DFT results

Crystal & Symmetry & Case & Theory & Remark & Result \\
\hline
Zr₄Al₃ & P6/mmm, no. 191 & zirconium vacancy, 2-fold Wyckoff position with 6mm site symmetry & RPBE + dilute-defect thermodynamics with r2SCAN vibrations & the same calculation in r2SCAN missed its lab check on diffusion in compounds & log10 of the equilibrium concentration per lattice site at 400 °C (stoichiometric crystal) -14.5; log10 of the equilibrium concentration per lattice site at 400 °C (0.2 at.% excess Al) -11.5; log10 of the equilibrium concentration per lattice site at 400 °C (0.2 at.% excess Zr) -17.5 \\
Ni₂Al₃ & P3̄m1, no. 164 & antisite nickel on the aluminum sublattice, 1-fold Wyckoff position with site symmetry -3m. & r2SCAN + dilute-defect thermodynamics with r2SCAN vibrations & not checked against measurements & log10 of the equilibrium concentration per lattice site at 400 °C (stoichiometric crystal) -20.7; log10 of the equilibrium concentration per lattice site at 400 °C (0.2 at.% excess Al) -22.6; log10 of the equilibrium concentration per lattice site at 400 °C (0.2 at.% excess Ni) -17.8 \\
hafnium monosilicide (HfSi) & Pnma, no. 62 & hafnium vacancy & PBEsol + dilute-defect thermodynamics with r2SCAN vibrations & the same calculation in r2SCAN missed its lab check on diffusion in compounds & log10 of the equilibrium concentration per lattice site at 400 °C (stoichiometric crystal) -17.0; log10 of the equilibrium concentration per lattice site at 400 °C (0.2 at.% excess Hf) -31.7; log10 of the equilibrium concentration per lattice site at 400 °C (0.2 at.% excess Si) -8.1 \\
ruthenium monoaluminide (RuAl) & Pm3̄m, no. 221 & aluminum self-interstitial, Al-Al dumbbell on the Al site, approximately along ⟨110⟩ & r2SCAN + dilute-defect thermodynamics with r2SCAN vibrations & not checked against measurements; uses lower magnetic states in which it wasn't relaxed & log10 of the equilibrium concentration per lattice site at 400 °C (stoichiometric crystal) -38.4; log10 of the equilibrium concentration per lattice site at 400 °C (0.2 at.% excess Al) -36.4; log10 of the equilibrium concentration per lattice site at 400 °C (0.2 at.% excess Ru) -40.4 \\
Al3Ti & I4/mmm & Ti on Al's site, site of multiplicity 2 and symmetry 4/mmm, D022 structure & r2SCAN + dilute-defect thermodynamics with r2SCAN vibrations & not checked against measurements; uses lower magnetic states in which it wasn't relaxed & log10 of the equilibrium concentration per lattice site at 400 °C (stoichiometric crystal) -9.8; log10 of the equilibrium concentration per lattice site at 400 °C (0.2 at.% excess Al) -16.8; log10 of the equilibrium concentration per lattice site at 400 °C (0.2 at.% excess Ti) -2.7 \\
Cu3Al & Pmmn & Cu on Al's site, with the a axis shorter than b & RPBE + dilute-defect thermodynamics with r2SCAN vibrations & not checked against measurements & log10 of the equilibrium concentration per lattice site at 400 °C (stoichiometric crystal) -2.7; log10 of the equilibrium concentration per lattice site at 400 °C (0.2 at.% excess Al) -2.9; log10 of the equilibrium concentration per lattice site at 400 °C (0.2 at.% excess Cu) -2.5 \\
Al₆Re & Cmcm, no. 63 & antisite rhenium on the aluminum sublattice, Wyckoff position of multiplicity 8, site symmetry m.. & r2SCAN + dilute-defect thermodynamics with r2SCAN vibrations & not checked against measurements & log10 of the equilibrium concentration per lattice site at 400 °C (stoichiometric crystal) -12.4; log10 of the equilibrium concentration per lattice site at 400 °C (0.2 at.% excess Al) -20.6; log10 of the equilibrium concentration per lattice site at 400 °C (0.2 at.% excess Re) -2.7 \\
Al₂Ca & Fd3̄m, no. 227 & antisite aluminum on the calcium sublattice & RPBE + dilute-defect thermodynamics with r2SCAN vibrations & not checked against measurements & log10 of the equilibrium concentration per lattice site at 400 °C (stoichiometric crystal) -8.3; log10 of the equilibrium concentration per lattice site at 400 °C (0.2 at.% excess Al) -2.7; log10 of the equilibrium concentration per lattice site at 400 °C (0.2 at.% excess Ca) -15.6 \\